Simulation summary

[PBEsol on r2SCAN+rVV10 geometries] a shorted capacitor of wurtzite Al0.67Sc0.33N (0001) between Al(111) electrodes, 8 cation planes thick, ordered alloy with zigzag chains of the rarer cation, fcc Al strained to fit the film, abrupt single-domain model, with 1/3 N removed and 1/3 O added for each outermost cation at its top interface, polarized away from the top interface (remark: the same calculation in HSE06 missed its lab check): n-type Schottky barrier with polarisation pointing away from the interface = 0.62 eV, Schottky barrier for electrons ΦBn (P toward the contact) = 0.85 eV, hole Schottky barrier height with polarization pointing away from the interface = 2.22 eV, hole barrier height for polarization directed toward the interface = 1.99 eV